Calculated properties

r2SCAN ΔSCF on r2SCAN+rVV10 geometries run on bare, unpassivated (111) Cu₂O, surface Cu atom (bonded to 2 O, and to Cl of the adsorbate; level with the adsorbate-free surface's top heavy atom) beside reacted Si2Cl6 (split into Cl4Si2 (on Cu and O) and 2 × Cl (on Cu)), surface coverage 0.81 nm⁻² (remark: its lab check passed, but had no case like this; another termination may be more stable; the surface is metastable, as it has a lower form; other products may be lower; less sure, as electrons probably drifted into a level that the hole pulls down; less sure for a transition metal in a compound) finished: copper 2p3/2 core-electron binding energy shift (ΔCEBE) from the same level in the substrate = -0.30 eV, ΔBE_final(Cu 2p3/2) vs. substrate peak = -0.29 eV